Relaxed structures from a DFT study of the reaction SiH4(g) + H* → SiH3* + H2(g) (exchange with a surface group; the molecule's H atom bonds to the surface group's H atom, and the rest of the molecule stays on the surface) at a surface N atom on H-covered InN(000-1)

They can include metastable forms and reference structures, such as a clean host or a free molecule. Learned potentials proposed many of the starting structures, and made any amorphous part.

A slab (H31In48N51Si), relaxed in r2SCAN+rVV10 with the first 45 atoms held:
131
Lattice="12.2549 0 0 -6.1275 10.6131 0 0 0 27.5" pbc="T T F"
H 3.659 0.852 6
H 9.687 2.743 6
H -1.092 3.481 6
H -2.468 4.389 6
H 3.56 6.281 6
H 5.036 7.019 6
H 3.659 7.927 6
H -2.567 9.818 6
H -1.092 10.556 6
N 4.085 0 6.337
N -2.042 3.538 6.337
N 4.085 7.075 6.337
H 10.213 0 6.707
H 1.021 1.769 6.707
H 7.149 1.769 6.707
H 4.085 3.538 6.707
H 1.021 5.307 6.707
H 7.149 5.307 6.707
H -2.043 7.075 6.707
H -5.106 8.844 6.707
H 1.021 8.844 6.707
In 4.085 0 8.457
In 10.213 0 8.457
In 1.021 1.769 8.457
In 7.149 1.769 8.457
In -2.042 3.538 8.457
In 4.085 3.538 8.457
In 1.021 5.307 8.457
In 7.149 5.307 8.457
In -2.043 7.075 8.457
In 4.085 7.075 8.457
In -5.106 8.844 8.457
In 1.021 8.844 8.457
N 2.042 0 9.145
N 8.17 0 9.145
N -1.021 1.769 9.145
N 5.106 1.769 9.145
N 2.042 3.538 9.145
N 8.17 3.538 9.145
N -1.021 5.307 9.145
N 5.106 5.307 9.145
N -4.085 7.075 9.145
N 2.042 7.075 9.145
N -1.021 8.844 9.145
N 5.106 8.844 9.145
In 2.051 0 11.305
In 5.102 1.762 11.305
In 11.227 1.776 11.306
In 2.041 3.541 11.287
In 8.178 3.538 11.305
In -1.027 5.303 11.311
In 5.103 5.316 11.306
In -4.08 7.076 11.293
In 2.049 7.079 11.311
In -1.022 8.845 11.305
In 5.102 8.838 11.305
In 2.04 10.609 11.292
N 10.213 0 11.996
N 1.021 1.768 11.994
N 7.147 1.77 11.995
N -2.044 3.538 12.026
N 4.086 3.538 11.994
N 1.021 5.308 11.997
N 7.149 5.307 11.996
N -2.04 7.079 12.017
N 4.086 7.077 12.026
N -5.106 8.846 11.995
N 1.017 8.844 12.017
N -2.04 10.608 12.022
In 10.224 0 14.149
In 1.013 1.77 14.142
In 7.151 1.778 14.144
In 4.088 3.546 14.142
In 7.143 5.297 14.149
In 7.14 8.847 14.144
In 10.209 3.537 14.19
In 1.015 5.317 14.151
In -2.026 7.084 14.176
In 4.087 7.078 14.19
In 1.006 8.835 14.176
In -2.029 10.59 14.178
N 2.042 0.002 14.851
N 8.171 0.005 14.857
N -1.014 1.758 14.87
N 5.105 1.77 14.851
N 2.042 3.538 14.86
N 8.154 3.537 14.876
N -1.015 5.312 14.869
N 5.112 5.295 14.87
N 2.035 7.073 14.87
N 8.165 7.077 14.857
N -1.019 8.841 14.945
N 5.115 8.858 14.876
In 2.046 0.032 16.984
In 8.179 0.009 16.988
In 5.077 1.782 16.984
In 11.181 1.839 17.042
In 2.037 3.547 16.995
In 8.24 3.54 17.048
In -1.062 5.219 17.038
In 5.072 5.387 17.042
In 2.139 7.067 17.038
In 8.157 7.072 16.988
In 5.069 8.785 17.048
In -1.019 8.841 17.146
N 1 1.782 17.649
N 4.085 3.562 17.649
N -2.067 7.025 17.648
N 1.077 8.841 17.648
N 4.064 0.037 17.685
N 10.221 0.004 17.669
N 7.125 1.769 17.66
N 10.199 3.529 17.74
N 1.016 5.316 17.663
N 7.141 5.302 17.669
N 4.099 7.083 17.74
N -5.094 8.865 17.66
H 10.197 0.006 18.69
H 7.108 1.743 18.681
H 1.071 1.772 18.668
H 4.058 3.496 18.668
H 1.024 5.302 18.685
H 7.151 5.324 18.69
H -2.071 7.054 18.669
H -5.064 8.867 18.681
H 1.054 8.859 18.669
H -1.193 9.139 19.313
Si -2.028 10.59 19.493
H 3.313 1.341 19.568
H 5.274 0.49 20.283
H -3.057 9.833 20.289

A slab (H31In48N51Si), relaxed in r2SCAN+rVV10 with the first 45 atoms held:
131
Lattice="12.2549 0 0 -6.1275 10.6131 0 0 0 27.5" pbc="T T F"
H 3.659 0.852 6
H 9.687 2.743 6
H -1.092 3.481 6
H -2.468 4.389 6
H 3.56 6.281 6
H 5.036 7.019 6
H 3.659 7.927 6
H -2.567 9.818 6
H -1.092 10.556 6
N 4.085 0 6.337
N -2.042 3.538 6.337
N 4.085 7.075 6.337
H 10.213 0 6.707
H 1.021 1.769 6.707
H 7.149 1.769 6.707
H 4.085 3.538 6.707
H 1.021 5.307 6.707
H 7.149 5.307 6.707
H -2.043 7.075 6.707
H -5.106 8.844 6.707
H 1.021 8.844 6.707
In 4.085 0 8.457
In 10.213 0 8.457
In 1.021 1.769 8.457
In 7.149 1.769 8.457
In -2.042 3.538 8.457
In 4.085 3.538 8.457
In 1.021 5.307 8.457
In 7.149 5.307 8.457
In -2.043 7.075 8.457
In 4.085 7.075 8.457
In -5.106 8.844 8.457
In 1.021 8.844 8.457
N 2.042 0 9.145
N 8.17 0 9.145
N -1.021 1.769 9.145
N 5.106 1.769 9.145
N 2.042 3.538 9.145
N 8.17 3.538 9.145
N -1.021 5.307 9.145
N 5.106 5.307 9.145
N -4.085 7.075 9.145
N 2.042 7.075 9.145
N -1.021 8.844 9.145
N 5.106 8.844 9.145
In 2.047 0 11.305
In 8.17 0 11.29
In -1.026 1.776 11.308
In 5.104 1.765 11.305
In 2.043 3.538 11.29
In 8.178 3.538 11.308
In -1.025 5.299 11.308
In 5.103 5.314 11.308
In -4.085 7.075 11.29
In 2.051 7.075 11.308
In -1.023 8.848 11.305
In 5.102 8.837 11.308
N 4.085 0 12.015
N 10.213 0 11.999
N 1.021 1.768 12.001
N 7.148 1.77 12.001
N -2.042 3.538 12.028
N 4.086 3.537 12.001
N 1.021 5.307 12
N 7.149 5.306 12
N -2.041 7.076 12.001
N 4.085 7.076 12.028
N -5.106 8.846 12.001
N 1.02 8.844 12.001
In 4.085 0 14.168
In 10.224 0 14.153
In 1.015 1.763 14.153
In 7.147 1.777 14.153
In -2.042 3.538 14.194
In 4.093 3.54 14.153
In 1.015 5.317 14.153
In 7.143 5.297 14.153
In -2.034 7.073 14.154
In 4.085 7.076 14.194
In 1.02 8.836 14.153
In 7.142 8.85 14.153
N 2.041 0 14.872
N 8.171 0 14.865
N -1.015 1.758 14.874
N 5.107 1.77 14.872
N 2.042 3.538 14.865
N 8.157 3.537 14.874
N -1.015 5.318 14.874
N 5.112 5.295 14.874
N -4.085 7.075 14.865
N 2.03 7.076 14.874
N -1.021 8.843 14.872
N 5.113 8.855 14.874
In 2.081 0 17.025
In 8.176 0 16.997
In 5.087 1.736 17.025
In 11.192 1.837 17.045
In 2.04 3.543 16.997
In 8.25 3.54 17.044
In -1.059 5.237 17.044
In 5.068 5.377 17.044
In 2.122 7.074 17.044
In 8.167 7.07 16.997
In 5.065 8.776 17.045
In -1.041 8.877 17.025
N 4.085 0 17.734
N 10.22 0 17.67
N 1.017 1.768 17.658
N 7.15 1.772 17.658
N -2.042 3.538 17.736
N 4.088 3.54 17.659
N 1.018 5.313 17.67
N 7.145 5.3 17.67
N -2.04 7.072 17.658
N 4.085 7.075 17.736
N 1.022 8.841 17.659
N 7.145 8.845 17.659
H 10.201 0 18.691
H 1.044 1.756 18.68
H 7.127 1.756 18.68
H 4.085 3.513 18.68
H 1.027 5.297 18.691
H 7.154 5.317 18.691
H -2.043 7.101 18.68
H -5.084 8.857 18.68
H 1 8.857 18.68
H 2.56 0.012 19.681
H 4.857 1.313 19.683
H -1.291 9.285 19.679
Si -2.043 10.612 19.711
H -2.042 10.607 21.248

A slab (H29In48N51Si), relaxed in r2SCAN+rVV10 with the first 45 atoms held:
129
Lattice="12.2549 0 0 -6.1275 10.6131 0 0 0 27.5" pbc="T T F"
H 3.659 0.852 6
H 9.687 2.743 6
H -1.092 3.481 6
H -2.468 4.389 6
H 3.56 6.281 6
H 5.036 7.019 6
H 3.659 7.927 6
H -2.567 9.818 6
H -1.092 10.556 6
N 4.085 0 6.337
N -2.042 3.538 6.337
N 4.085 7.075 6.337
H 10.213 0 6.707
H 1.021 1.769 6.707
H 7.149 1.769 6.707
H 4.085 3.538 6.707
H 1.021 5.307 6.707
H 7.149 5.307 6.707
H -2.043 7.075 6.707
H -5.106 8.844 6.707
H 1.021 8.844 6.707
In 4.085 0 8.457
In 10.213 0 8.457
In 1.021 1.769 8.457
In 7.149 1.769 8.457
In -2.042 3.538 8.457
In 4.085 3.538 8.457
In 1.021 5.307 8.457
In 7.149 5.307 8.457
In -2.043 7.075 8.457
In 4.085 7.075 8.457
In -5.106 8.844 8.457
In 1.021 8.844 8.457
N 2.042 0 9.145
N 8.17 0 9.145
N -1.021 1.769 9.145
N 5.106 1.769 9.145
N 2.042 3.538 9.145
N 8.17 3.538 9.145
N -1.021 5.307 9.145
N 5.106 5.307 9.145
N -4.085 7.075 9.145
N 2.042 7.075 9.145
N -1.021 8.844 9.145
N 5.106 8.844 9.145
In 2.043 0.001 11.299
In 8.171 0.002 11.288
In -1.026 1.776 11.307
In 5.103 1.775 11.307
In 2.048 3.54 11.296
In 8.178 3.541 11.309
In -1.021 5.298 11.308
In 5.099 5.311 11.316
In 2.054 7.072 11.309
In 8.168 7.072 11.289
In -1.022 8.846 11.299
In 5.099 8.834 11.308
N 4.084 -0.001 11.996
N 10.213 0 11.998
N 1.021 1.766 11.999
N 7.149 1.77 11.998
N -2.042 3.538 12.029
N 4.086 3.537 12.023
N 1.02 5.309 12.003
N 7.149 5.306 12.004
N -2.042 7.076 11.997
N 4.084 7.076 12.035
N -5.105 8.846 11.996
N 1.02 8.844 11.996
In 4.092 0.008 14.137
In 7.149 1.774 14.149
In -2.042 7.063 14.143
In 1.032 8.834 14.142
In 7.143 8.843 14.142
In 10.229 0.001 14.151
In 1.014 1.783 14.151
In 4.086 3.55 14.194
In 10.209 3.539 14.193
In 1.018 5.311 14.162
In 7.127 5.294 14.162
In 4.091 7.066 14.208
N 2.051 0 14.857
N 5.113 1.749 14.86
N -1.015 1.759 14.875
N 2.026 3.539 14.874
N 8.156 3.535 14.877
N -1.021 5.321 14.876
N 5.115 5.304 14.898
N -4.084 7.076 14.865
N 2.027 7.08 14.88
N -1.024 8.847 14.852
N 5.12 8.859 14.871
N 2.047 10.609 14.862
In 2.038 0.016 16.977
In 8.183 0.003 16.99
In -1.058 1.847 17.043
In 5.075 1.863 17.014
In 8.239 3.54 17.047
In 2.122 3.552 17.046
In -1.054 5.229 17.043
In 2.131 7.064 17.05
In 8.15 7.054 16.993
In -1.018 8.842 16.969
In 5.068 8.767 17.035
In 5.014 5.298 17.123
N 10.228 0 17.664
N 1.022 1.768 17.664
N 7.141 1.755 17.658
N 4.08 3.521 17.743
N 10.204 3.539 17.745
N 1.01 5.316 17.668
N 7.139 5.299 17.68
N -2.046 7.086 17.656
N 4.092 7.082 17.736
N 1.012 8.849 17.669
N -5.09 8.855 17.668
N -2.038 10.608 17.748
H 1.042 1.762 18.685
H 7.13 1.76 18.68
H 1.03 5.3 18.69
H 7.161 5.306 18.701
H -2.046 7.1 18.678
H -5.093 8.853 18.689
H 1.009 8.854 18.691
H 4.08 10.61 18.685
Si -2.032 10.598 19.479
H -1.745 9.23 20.018
H 2.778 0.389 20.056
H 5.132 0.886 20.057
